DFT results

DFT (PBEsol) predicts that the band of the in-plane vibration of H bonded to three Ru (the lower in wavenumber of 2 such; one mode per cell) at the reacting site after the step N2H4 → NHNH2* + H* (N2H4 dissociates at a bond to H) on pristine Ru(0001) slab (lateral cell size 1.0 nm²) (remark: not checked against measurements; the product may have lower forms) has an infrared intensity (per cell, field normal to the surface) of 0.0 km/mol. r2SCAN+rVV10 predicts that H2O adsorbate on a clean RuO2(110) substrate (molecularly adsorbed at 0.85 per nm²) (remark: the slab's magnetism is unchecked; the slab's magnetism is probably much exaggerated) has a shortest bond from adsorbate O to surface Ru of 2.16 Å, a shortest hydrogen bond (O-H···O, from the adsorbate's H to the acceptor) of 1.80 Å and a largest change in O-H bond length on adsorption of 0.035 Å. scalar-relativistic Hartree-Fock predicts that an isolated pair of neutral Pd and Au atoms (lowest electronic state found, relative to the separate atoms) (remark: not checked against measurements) has an interaction energy (0.4 Å apart) of 8119.9 eV, an interaction energy (0.45 Å apart) of 5641.4 eV, an interaction energy (0.5 Å apart) of 4037.1 eV, an interaction energy (0.6 Å apart) of 2220.3 eV, an interaction energy (0.7 Å apart) of 1278.6 eV and an interaction energy (0.8 Å apart) of 748.3 eV. r2SCAN meta-GGA gives a Zn atom (bonded to 4 O; 3.09 Å from the defect) at interstitial H (charge -1; as H on metal; nearest metals Ga at 1.6 Å, Zn at 2.0 Å, Ga at 2.6 Å, Zn at 3.1 Å and In at 3.2 Å) in low-density amorphous InGaZnO4 (5.53 g/cm³) (remark: not checked against measurements; a learned potential made the glass; usually not the lowest form at this charge; without the cell's charged background, about 0.2 eV higher per unit of positive charge; with the core hole its sign may differ) an initial-state Zn 1s binding-energy shift (relative to its element's mean in the defect-free film) of -0.01 eV and an initial-state Zn 1s binding-energy shift (relative to the same atom without the defect) of -0.01 eV. r2SCAN meta-GGA gives a strontium substitutional on silicon in alpha-quartz silica (remark: this charge state isn't settled) a distance from the Sr atom to its nearest neighbour, O (charge 0) of 2.27 Å, a displacement of the Sr atom from the lattice site (charge 0) of 1.56 Å, a distance from the Sr atom to its nearest neighbour, O (charge -1) of 2.20 Å, a displacement of the Sr atom from the lattice site (charge -1) of 1.32 Å, a distance from the Sr atom to its nearest neighbour, O (charge -2) of 2.25 Å and a displacement of the Sr atom from the lattice site (charge -2) of 0.33 Å. CCSD(T)//ωB97X-D3(BJ) predicts that the gas-phase dissociative ionization e⁻ + Hf(OiPr) → Hf⁺ + OiPr + 2 e⁻ (remark: not checked against measurements; an atom's spin-orbit lowering may be too small) has a thermochemical threshold energy at 0 K of 11.87 eV. LAK on r2SCAN geometries gives an H atom (of a hydroxyl; nearest O at 1.017 and 1.58 Å; its O has Zn at 2.04 Å (which has 5 O), In at 2.14 Å (5 O), Zn at 2.14 Å (4 O)) at interstitial H (charge -1; as a hydroxyl; nearest metals Zn at 2.3 Å, Zn at 2.3 Å, In at 2.5 Å, Zn at 2.6 Å and Zn at 2.6 Å) in amorphous In-Zn oxide (In:Zn = 1:5) (remark: such values missed their lab check, which had only other elements; a learned potential made the glass; it may ionize in a larger cell; metals trap two of the electrons, and in HSE06 such forms are almost never as stable as charge +1; includes a lasting rearrangement of the glass) a quadrupole coupling C_Q of ²H of 0.149 MHz and a field-gradient asymmetry η of 0.10. RPBE//rev-vdW-DF2 gives the reaction AlH(N(CH3)2)2* → Al(N(CH3)2)2* + H* on Al/Sc-terminated Al3Sc(111) an activation barrier from the adsorbed reactant of 0.35 eV and an energy of the transition state relative to the gas-phase reactant of -0.58 eV.